DFT results

Crystal  System  Functional  Remark  Result
amorphous Al2O3 with 7.2 F per nm²  C atom (bonded to 3 H and Si; one of 3 alike) of intact adsorbed SiMe3(NMe2), coverage 0.90 per nm²  r²SCAN ΔSCF on r²SCAN+rVV10 geometries  its lab check passed, but had no case like this; one small patch, and a learned potential made the glass; the surface is metastable, as it has a lower form; a bond of the surface opens  E_B(C 1s) (adsorbate-free surface E_vac = 0, calibrated to one experimental line) 290.67 eV
clean β-Si3N4(0001) slab  C atom (in C2H5O; bonded to 2 H, O and C) of reacted EtOH (split into C2H5O (on Si) and H (on N)), surface concentration Γ = 0.67 nm⁻²  r²SCAN ΔSCF on r²SCAN+rVV10 geometries  its lab check passed, but had no case like this; the surface is metastable, as it has a lower form; other products may be lower  E_B(C 1s) (adsorbate-free surface E_vac = 0, calibrated to one experimental line) 291.31 eV
CoSi2(111) without adsorbates, its outer trilayer consisting of one Co plane between two Si planes  C atom (bonded to H and 2 O) of intact adsorbed HCOOH, surface concentration Γ = 0.91 nm⁻²  PBEsol ΔSCF on r²SCAN+rVV10 geometries  its lab check passed, but had no case like this; at best metastable, as a reacted form is lower  C 1s XPS peak position on a Fermi-referenced binding-energy scale calibrated with one measured line 287.34 eV
clean RuAl(110)  C atom (in C5MoO5; bonded to O and Mo, and to 2 Ru of the surface; one of 2 alike) of reacted Mo(CO)6 (split into C5MoO5 (on Al and Ru) and CO (on Al and Ru)), surface concentration Γ = 1.00 nm⁻²  PBEsol ΔSCF on r²SCAN+rVV10 geometries  its lab check passed, but had no case like this; other products may be lower  C 1s XPS peak position on a Fermi-referenced binding-energy scale calibrated with one measured line 285.43 eV
pristine W(110)  C atom (in C2H5; bonded to 2 H and C, and to 3 W of the surface) of reacted GaEt3 (split into C4H10Ga (on W) and C2H5 (on W)), surface concentration Γ = 0.88 nm⁻²  RPBE ΔSCF on r²SCAN+rVV10 geometries  its lab check passed, but had no case like this; other products may be lower  C 1s XPS peak position on a Fermi-referenced binding-energy scale calibrated with one measured line 285.03 eV
pristine Ru(0001)  C atom (in C2H6NSi; bonded to 3 H and N; one of 2 alike) of reacted SiH3(NMe2) (split into C2H6NSi (on Ru) and 3 × H (on Ru)), surface concentration Γ = 0.99 nm⁻²  PBEsol ΔSCF on r²SCAN+rVV10 geometries  its lab check passed, but had no case like this; other products may be lower; the hole is probably overscreened in this small cell; a charge-transfer final state, so the main line may lie higher  C 1s XPS peak position on a Fermi-referenced binding-energy scale calibrated with one measured line 285.71 eV
pristine Ir(111)  C atom (bonded to O and 2 C, and to Ir of the surface; C-O 1.41 Å, C-C 1.44 to 1.50 Å, C-surface Ir 2.17 Å) of intact adsorbed acetylacetone (enol), surface concentration Γ = 0.98 nm⁻²  RPBE ΔSCF on r²SCAN+rVV10 geometries  its lab check passed, but had no case like this  C 1s XPS peak position on a Fermi-referenced binding-energy scale calibrated with one measured line 285.76 eV
silanol-terminated SiO2 (α-cristobalite, (101) face) with 4.9 single ≡Si–OH sites per nm²  C atom (bonded to 3 H and Al) of intact adsorbed AlMeCl2, surface concentration Γ = 0.61 nm⁻²  PBEsol ΔSCF on r²SCAN+rVV10 geometries  its lab check passed, but had no case like this  E_B(C 1s) (adsorbate-free surface E_vac = 0, calibrated to one experimental line) 289.10 eV
bare TiN(100)  C atom (in C4F5; bonded to 2 C, and to Ti of the surface) of reacted hexafluorobutadiene (split into C4F5 (on Ti) and F (on Ti)), coverage 0.86 per nm²  RPBE ΔSCF on r²SCAN+rVV10 geometries  its lab check passed, but had no case like this; other products may be lower  C 1s XPS peak position on a Fermi-referenced binding-energy scale calibrated with one measured line 284.06 eV
gaseous (2,4-dimethylpentadienyl)(ethylcyclopentadienyl)ruthenium (Ru(EtCp)(dmpd))  C atom (bonded to H, 2 C and Ru; C-C 1.43 Å, C-Ru 2.19 Å; one of 2 alike), molecule in isolation  r²SCAN ΔSCF on r²SCAN+rVV10 geometries  its lab check passed, but lacked some of these elements  vacuum-referenced C 1s core-level binding energy calibrated against one experimental peak 289.85 eV; C 1s chemical shift referenced to the carbon atom bonded to 4 H in the free CH4 molecule -0.99 eV; C 1s BE shift, initial-state part (reference: C bonded to 4 H in gas-phase CH4) 0.86 eV; final-state relaxation contribution to the C 1s chemical shift from carbon bonded to 4 hydrogen atoms in the free CH4 molecule -1.85 eV
pristine Rh(111)  C atom (in C2H6Al; bonded to 3 H and Al) of reacted AlHMe2 (split into C2H6Al (on Rh) and H (on Rh)), surface concentration Γ = 1.01 nm⁻²  PBEsol ΔSCF on r²SCAN+rVV10 geometries  its lab check passed, but had no case like this; other products may be lower  C 1s XPS peak position on a Fermi-referenced binding-energy scale calibrated with one measured line 283.33 eV
H/Si(100)-(2×1) (1 ML, one H per dimer atom)  C atom (in C10H14IrO4; bonded to 3 H and C; one of 4 alike) of the adsorbed product of the step Si-H* + Ir(acac)3 → Si-Ir(acac)2* + Hacac, surface concentration Γ = 0.85 nm⁻²  r²SCAN ΔSCF on r²SCAN+rVV10 geometries  its lab check passed, but had no case like this; the product may have lower forms  E_B(C 1s) (adsorbate-free surface E_vac = 0, calibrated to one experimental line) 290.08 eV